DFT results

Q: What does GGA-PBE give for O5SbTa in No. 63 (at 3 GPa)?
A: The lattice constant a is 7.444 Å, the lattice constant b is 9.093 Å, the lattice constant c is 7.458 Å, the density is 5.035 g/cm³, the mean distance to the nearest neighbour is 1.892 Å and the shortest distance from Sb to its first shell of neighbours is 1.869 Å.

Q: What does rev-vdW-DF2 give for ordered SnSe0.75Te0.25 in No. 6?
A: The mean distance from the Sn site to its 3 nearest neighbours is 2.862 Å.

Q: What does PBE0@PBE give for an isolated sheet of bismuth(III) telluride?
A: The calculated band gap is 2.03 eV.

Q: What does GGA-PBE give for CdO7Si2Sn in No. 5?
A: The shortest distance from Sn to its first shell of neighbours is 2.063 Å and the longest distance from Sn to its first shell of neighbours is 2.103 Å.

Q: What does PBE+D3(BJ) give for antimony triselenide in No. 62?
A: The hole mass (harmonic mean over directions) is 0.414 m_e.

Task: estimate the HSE06@PBE result for AgK2S4Ta in No. 70.
Answer: calculated smallest direct gap 3.640 eV

Q: What does GGA-PBE give for Zn2Sn2P3As in C2 (+2% biaxial strain in the (010) plane, other dimensions held)?
A: The calculated smallest direct gap is 0.226 eV.

Q: What does GGA-PBE give for RuSi2 in No. 225 (on the lattice of NiSi2) (remark: without LO-TO splitting)?
A: The highest zone-center phonon is 348 cm⁻¹.

Q: What does GGA-PBEsol give for AlGa2Sb3 in No. 119?
A: The elastic constant C33 is 80.77 GPa, the elastic constant C44 is 38.19 GPa, the Poisson's ratio (Hill average) is 0.257, the Vickers hardness (empirical estimate) is 4.587 GPa, the longitudinal speed of sound in a polycrystal is 4.268 km/s and the transverse speed of sound in a polycrystal is 2.440 km/s.

Task: estimate the r²SCAN result for HgZn3Se4 in P3m1.
Answer: hole mass (harmonic mean over directions) 0.276 m_e

Q: What does GGA-PBEsol give for Ti2PdNiSi4 in Pm (at 4.5 GPa)?
A: The lattice constant a is 4.699 Å, the lattice constant b is 3.683 Å, the lattice constant c is 6.217 Å, the density is 5.764 g/cm³, the mean distance to the nearest neighbour is 2.386 Å and the shortest distance from Si to its first shell of neighbours is 2.341 Å.

Q: What does SevenNet-0 (machine-learned potential) give for In2Ir in No. 70 (-1.6% biaxial strain in the (010) plane)?
A: The energy relative to the unstrained cell is 1.682 meV/atom and the mean in-plane stress, positive in tension is -0.834 GPa.